DFT results

Be3Al3C3N (No. 166) by DFT (r2SCAN) → formation enthalpy -0.5 eV atom⁻¹